[r2SCAN+rVV10] pristine anatase TiO2(101), Cl atom (bonded to Cl, and to Ti of the surface) of intact adsorbed Cl2, θ = 0.86 nm⁻²: r(Cl-Cl) = 1.99 Å, length of the Cl-Ti bond to the substrate = 2.84 Å, height along the surface normal, measured from the adsorbate-free slab's topmost heavy atom = 1.8 Å